{"compound": "Sc10Ge3Te3", "space_group": "P-62m", "system": "neutral Sc on the Te site, 32-atom cell", "method": "HSE06", "density of states within about 0.4 eV of the Fermi level [states/eV per atom]": 0.632}
{"compound": "PdNi2Si4", "space_group": "R-3m", "system": "Ga dopant on a Si site (9-fold site), 1 in 16", "method": "r2SCAN", "density of states within about 0.4 eV of the Fermi level [states/eV per atom]": 0.267}
{"compound": "Mg4La3Sc", "space_group": "P4/mmm", "system": "neutral vacant Mg site (9-fold site), 32-atom cell", "method": "r2SCAN", "mean outward shift of the defect site's first shell of neighbours [Å]": -0.110, "largest shift of a host atom [Å]": 0.251}
{"compound": "potassium plumbite", "space_group": "P-1", "method": "HSE06", "lattice constant a [Å]": 7.349, "lattice constant b [Å]": 7.601, "lattice constant c [Å]": 10.04}
{"compound": "Pd3Bi", "space_group": "Pmma", "system": "neutral vacant Bi site (site 1 of 2), 32-atom cell", "method": "r2SCAN+SOC", "density of states within about 0.4 eV of the Fermi level [states/eV per atom]": 0.566}
{"compound": "BaAuZnGa2", "space_group": "I-4m2", "method": "r2SCAN", "lattice constant a [Å]": 4.622, "lattice constant c [Å]": 10.53, "density [g/cm³]": 7.959, "mean distance to the nearest neighbour [Å]": 2.818, "shortest distance between two atoms [Å]": 2.647}
{"compound": "Ba3FeBi2O9", "space_group": "P-3m1", "method": "MS0", "density of states within about 0.4 eV of the Fermi level [states/eV per atom]": 0.102, "spin polarisation near the Fermi level [%]": -6.30, "largest spin moment on one atom [μB]": 3.909}
{"compound": "Ba2ZnGa4Si3", "space_group": "P-4m2", "method": "r2SCAN", "lattice constant a [Å]": 4.629, "lattice constant c [Å]": 10.07}
{"compound": "BaMnFeP2", "space_group": "I-4m2", "system": "(100) slab, 7.6 Å film", "method": "r2SCAN+rVV10", "net magnetic moment [μB per atom]": 0.95}
{"compound": "ZrGe2O6", "system": "(10-11) film, about 12 Å thick (on the ordered crystal's own axes)", "method": "HSEsol+SOC", "electron affinity [eV]": 3.43}
{"compound": "TaIr5", "space_group": "Cmmm", "system": "(100) slab, 3.9 Å film", "method": "MS0", "density of states within about 0.2 eV of the Fermi level [states/eV per atom]": 1.461}
{"compound": "Nb8CN3", "space_group": "P-3m1", "system": "O substituting for N (site 2 of 2), 1 in 12", "method": "PBEsol+DMFT", "largest lasting moment of a d shell in the paramagnet [μB]": 0.084, "largest instantaneous moment of a d shell [μB]": 1.692}
{"compound": "ScFeAl5", "space_group": "P4/mmm", "system": "Mo dopant on a Fe site, 1 in 4", "method": "r2SCAN", "density of states within about 0.4 eV of the Fermi level [states/eV per atom]": 0.445}
{"compound": "ordered Sc0.4In0.4Ga0.2N", "space_group": "R-3m", "system": "neutral Ga on the Sc site, 30-atom cell, from the pure elements", "method": "PET-OMAD-S (machine-learned potential)", "formation energy [eV]": 4.08}
{"compound": "ZnTa2N4", "space_group": "Fd-3m", "method": "MACE-MPA-0 (machine-learned potential)", "shear modulus (Hill average) [GPa]": 94.12, "Young's modulus (Hill average) [GPa]": 241.3, "elastic constant C11 [GPa]": 269.5, "elastic constant C12 [GPa]": 141.7, "elastic constant C44 [GPa]": 122.1, "Poisson's ratio (Hill average)": 0.282}
{"compound": "Y6Ge2BiTe3", "space_group": "C2/m", "system": "neutral Bi-on-Ge antisite, 36-atom cell, from the pure elements", "method": "PET-MAD-S 1.6 (machine-learned potential)", "formation energy [eV]": 0.23}